First-principles data

formula  space group  functional  remark  formation energy [eV per atom]
Al3GaInY2Sb7  Cm  PBEsol  -  -0.2
Cd4S2SeTe  P3m1  PBEsol  -  -0.5
AlNiCoNb  F-43m  LDA  doubtful  -0.4
AgW6Se8  R-3  LAK  doubtful: it includes the strain energy of another functional's geometry  -0.3
Hf3AlP  Cmcm  HSE06  -  -0.7
Mg2P2O7  P21/c  r²SCAN  -  -2.8
Ir2MgS6  Cmmm  PBEsol  -  -0.3
BiAuO2  P6_3/mmc  r²SCAN  doubtful  -0.8